CaZnSnF₆ [P312] was studied in r2SCAN shifted to the HSE06 gap, where its real part of the refractive index at 589 nm with the electric field perpendicular to c equals 1.66 and its refractive index at 589 nm for light polarized along c equals 1.65. Within r2SCAN+U shifted to the HSE06 gap, CrPaO₄ [Pbcn] is found to have a refractive index na at 589 nm of 2.20, a b-axis refractive index at 589 nm of 2.23 and a refractive index at 589 nm for light polarized along c of 2.16. Within r2SCAN shifted to the HSE06 gap, Na₂PaNpO₆ [P2₁/c] is found to have a refractive index for 589 nm light polarised at an angle of 58° to the a-axis of 2.00, a RI at 589 nm (24° from the c axis) of 2.05 and a b-axis refractive index at 589 nm of 2.06. Within r2SCAN+U shifted to the HSE06 gap, Rb₃Mn₂Cl₄F₃ [Imm2] is found to have a refractive index na at 589 nm of 1.60, a b-axis refractive index at 589 nm of 1.63 and a refractive index at 589 nm for light polarized along c of 1.66.